crystal  symmetry  case  functional  E_bind (least tightly bound Na atom) [eV]  deintercalation potential of the least strongly bound Na atom [V]  negative of the relaxation volume of the lowest-energy Na vacancy [Å^3]  change in total magnetization of the cell upon extraction of one sodium atom [μB]  Na deintercalation onset voltage [V]
ilmenite-type NaNbO3  -  element: Na  PBEsol  5.14  5.14  -6.7  1  5.14
Na2Si3O7  C2/c  element: Na  r2SCAN  4.67  4.67  -2.7  0.99  4.67
Na5SbO5  C2/c  element: Na  r2SCAN  3.48  3.48  -2.6  1  3.48
Na14Cd3Sb4O20  P-1  element: Na  r2SCAN  1.78  1.78  13.0  1  1.78